Task: estimate the r2SCAN+rVV10 result for a short-circuited RuAl(110)/Hf0.5Zr0.5O2(001)/RuAl(110) capacitor with a ferroelectric Pca2_1 film (8 cation planes thick, ordered alloy, CsCl-type RuAl strained to fit the film, abrupt single-domain model, polarization counted from cubic fluorite, with 1 O removed for each outermost cation at its top interface, polarized toward the top interface, planes counted from the interface that the polarization points away from) (remark: not checked against measurements).
Answer: cation ⟨q_Bader⟩ in cation layer 1 2.47 e, cation ⟨q_Bader⟩ in cation layer 2 2.67 e, cation ⟨q_Bader⟩ in cation layer 3 2.67 e, cation ⟨q_Bader⟩ in cation layer 4 2.67 e, cation ⟨q_Bader⟩ in cation layer 5 2.67 e and cation ⟨q_Bader⟩ in cation layer 6 2.67 e

Task: estimate the harmonic transition-state theory on RPBE//rev-vdW-DF2 result for the decomposition of chemisorbed or physisorbed SiClF2 to surface-bound SiClF and F on Co/Si-terminated CoSi2(110).
Answer: log10 of the forward rate coefficient in s⁻¹ at 200 °C 7.7, log10 of the forward rate coefficient in s⁻¹ at 300 °C 8.6, log10 of the forward rate coefficient in s⁻¹ at 400 °C 9.2 and log10 of the reverse rate constant in s⁻¹ at 300 °C, per site at unit coverages 10.9

Q: What does r²SCAN give for Be_i diffusion in TaC [Fm-3m, No. 225]?
A: The Bader charge on Be at the saddle point is 1.55 e, the magnetic moment of Be at the transition state is 0 μB, the relaxation volume at the saddle point is 11.0 Å3, the closest Be-C contact in the saddle-point configuration is 1.62 angstrom and the closest Be-Ta contact in the saddle-point configuration is 2.04 angstrom.

Task: estimate the r²SCAN result for phosphorus substituted for silicon at the (111) twin boundary in MnP-structured NiSi (Si substitutional site, 1.6 Å off the boundary plane, 1 solute/1.14 nm²) (remark: not checked against measurements).
Answer: ΔE_seg from a substitutional site in bulk NiSi (negative = attractive) -0.24 eV

Q: What does HSE06 give for interstitial O near the a-ZrO2/a-Al2O3 interface (d = 0.9 Å from interface 1 into a-Al2O3, first shell: 2 Al / 1 Zr (charge +2), 3 Al (charge -2)) (remark: one site in one model; a metastable level; not converged with the cell's size; its depth differs with its charge; this method missed its lab check)?
A: The -1/-2 CTL referenced to the VBM of amorphous ZrO2 is 1.34 eV, the depth of the (-1/-2) defect level below the conduction band edge of amorphous ZrO2 is 3.72 eV, the -1/-2 CTL referenced to the VBM of amorphous Al2O3 is 1.36 eV and the depth of the (-1/-2) defect level below the conduction band edge of amorphous Al2O3 is 4.08 eV.

Q: What does PBE0-D3(BJ)//ωB97X-D3(BJ) give for the product complex of the gas-phase protolysis Ir(acac)(CO)2 + HBr → IrBr(CO)2 + Hacac (singlet; Hacac: acetylacetone (enol), acac: acetylacetonate) (remark: not checked against measurements)?
A: The enthalpy relative to the separated reactants at 298 K is -62.9 kJ/mol.

Task: estimate the RPBE on r2SCAN geometries result for Cd incorporated on the Si sublattice in ZrSi2 [Cmcm, No. 63] (most favorable crystallographically distinct site) (remark: not checked against measurements).
Answer: solution energy of Cd relative to bulk Cd and bulk Si 0.86 eV

Q: What does B3LYP-D4/C-PCM give for the first intermediate in the aqueous cleavage of the Si-O bond of SiF3-OSi(OH)3 (a cluster model of SiO2) by acid hydrolysis with H3O⁺ (4 further explicit waters, etchant at 1 mol/L, associative path; at this point: adduct)?
A: The d(Si–O) for the bond to the leaving group is 1.633 angstrom.

Task: estimate the r2SCAN+rVV10 result for antipolar orthorhombic (Pbca) ZrO2 co-doped with 6.25 cat.% La and 6.25 cat.% V (unstressed, disorder represented by a single Zr28La2V2O64 quasirandom cell) (remark: not checked against measurements).
Answer: smallest of the three pseudocubic lattice parameters 5.058 angstrom, intermediate pseudocubic lattice constant 5.110 angstrom and max(apc, bpc, cpc) 5.276 angstrom

Task: estimate the PBEsol result for the band of the rock of CH2 bonded to C and N (mixed with the rock of CH3 bonded to C; 2 modes per cell) at the reacting site after the step O-H* + SiMe3(NEt2) → O-SiMe2(NEt2)* + CH4 on alpha-cristobalite SiO2 (101) surface carrying 4.9 × 10¹⁴ single silanols/cm² (slab model with a cell area of 1.6 nm²) (remark: not checked against measurements; the product may have lower forms; rough, from few k-points).
Answer: in-plane IR intensity per cell (x + y) 18 km/mol

Task: estimate the collision-limit rate theory on CCSD(T)//ωB97X-D3(BJ) result for the exchange reaction ScH2Br(g) + AlH3(g) → ScH3(g) + AlH2Br(g) (remark: not checked against measurements; no saddle was found, and the real rate may be far lower; the pair may be trapped as a complex).
Answer: upper limit to log₁₀ k at 100 °C (high-pressure limit, k in cm³ molecule⁻¹ s⁻¹) -19.9, upper limit to log₁₀ k at 200 °C (high-pressure limit, k in cm³ molecule⁻¹ s⁻¹) -17.6, upper limit to log₁₀ k at 300 °C (high-pressure limit, k in cm³ molecule⁻¹ s⁻¹) -16.2 and upper limit to log₁₀ k at 400 °C (high-pressure limit, k in cm³ molecule⁻¹ s⁻¹) -15.1

Task: estimate the r2SCAN+rVV10 result for the reaction Sb(CH3)3(g) → Sb(CH3)2* + CH3* (dissociative adsorption; Sb(CH3)2 goes to the Ge adatom and CH3 to the Ge rest atom) at an adatom and the nearest rest atom (bare Ge and bare Ge) on clean Ge(111)-2x2, adatom model (1.66 nm² simulation cell) (remark: its electronic state is in doubt).
Answer: transition-state interatomic distance of the Sb–Ge bond made in the reaction 4.79 angstrom, transition-state interatomic distance of the C–Ge bond made in the reaction 2.16 angstrom, R(Sb-C) in the transition-state geometry, bond broken 2.54 angstrom and lower bound on ν‡ (imaginary mode, absolute value) 305 cm^-1

Task: estimate the rev-vdW-DF2 result for the band of the Ru-C stretch of CH2 bonded to C and Ru (mixed with the skeletal bend at C bonded to O and Ru; skeletal bend at Ru bonded to three Al and six C; the higher in wavenumber of 2 such; one mode per cell) at the reacting site after the step Ru(dmbd)(CO)3 → Ru(dmbd)(CO)2* + CO* (dmbd = 2,3-dimethylbutadiene) on adsorbate-free Al(111) (slab model with a cell area of 1.1 nm²) (remark: the product may have lower forms).
Answer: average length of the stretching bonds 2.210 angstrom

Task: estimate the G0W0@ωB97X-D3(BJ)//ωB97X-D3(BJ) result for gaseous PH2(OtBu) (name: (tert-butoxy)phosphine).
Answer: ionization energy of occupied level 7, counted from the highest, degenerate levels grouped 13.6 eV, ionization energy of occupied level 8, counted from the highest, degenerate levels grouped 13.9 eV, ionization energy of occupied level 9, counted from the highest, degenerate levels grouped 14.4 eV, ionization energy of occupied level 10, counted from the highest, degenerate levels grouped 14.8 eV, ionization energy of occupied level 11, counted from the highest, degenerate levels grouped 15.8 eV and ionization energy of occupied level 12, counted from the highest, degenerate levels grouped 16.6 eV

Task: estimate the r²SCAN result for a Zn atom (bonded to 4 O; 3.60 Å from the defect) at an O vacancy holding two H (charge 0; as two H on metals; the missing O was bonded to 1 Ga and 3 Zn; nearest metals Ga at 1.8 Å, Zn at 2.1 Å, Zn at 2.2 Å, Zn at 3.1 Å and Zn at 3.2 Å) in amorphous Ga-Zn-O with Ga:Zn = 1:2 (remark: not checked against measurements; a learned potential made the glass; includes a lasting rearrangement of the glass; with the core hole its sign may differ).
Answer: initial-state zinc 1s core-electron binding energy minus its mean value in the film without defects -0.01 eV and initial-state Zn 1s core-level binding energy shift relative to the same atom in the defect-free structure -0.06 eV

Q: What does r2SCAN+rVV10 give for a single H adatom on uncoated InAs(110) (remark: not checked against measurements)?
A: The ΔE_ads from the free atom (negative = exothermic) is -1.808 eV.